Computed values

| Compound | Space group | System | Theory | Remark | Isotropic ⁷⁹Br hyperfine coupling a [MHz] | Axial ⁷⁹Br hyperfine coupling b (A∥ = a + 2b) [MHz] |
|---|---|---|---|---|---|---|
| monoclinic hafnium dioxide | P2_1/c | Br_O defect, charge 0, spin 1/2, on the O site with 3 Hf at a mean 2.08 Å, about C1 symmetry, nucleus: Br with 3 Hf at 2.49 to 2.68 Å and 4 O at 2.60 to 2.84 Å, part of the defect, 2.49 Å from the atom with the most spin | PBEsol on HSE06 geometries | the isotropic part lacks core polarization | -13.0 | -2.37 |